Calculated properties

Within r²SCAN, Cu₂Y₃Mg₄ [No. 12] (remark: doubtful) is found to have a density of states N(E) averaged over approximately EF ± 0.2 eV of 0.610 states/eV per atom.

A (101)-oriented surface of CuCo₅Ti₄ [No. 123] (thickness t = 8.7 Å) was studied in r²SCAN (remark: doubtful), where its density of states N(E) averaged over approximately EF ± 0.2 eV equals 0.545 states/eV per atom, its near-EF spin polarization equals 11.29 % and its maximum local spin moment equals 1.610 Bohr magnetons.